First-principles data

Q: What does r²SCAN give for CsPb2GaF8 (P-1)?
A: The energy above the convex hull is 41 meV/atom, the cohesive energy is 4.10 eV atom⁻¹, the ρ is 6.29 g/cm3 and the formation energy E_f calculated with spin–orbit coupling (SOC) is -2.694 eV atom⁻¹.

Q: What does r²SCAN give for V3Ir3Pt2 (Immm)?
A: The plasma frequency ωp is 4.25 eV, the Fermi velocity vF (rms) is 3.91 ×10⁵ m/s, the figure of merit ρ0λ is 11.9 ×10⁻¹⁶ Ω m², the minimum plasma energy ħω_p is 3.24 eV, the max. plasma freq. is 4.85 eV and the figure of merit ρλ along the optimal transport axis is 9.00 ×10⁻¹⁶ Ω m².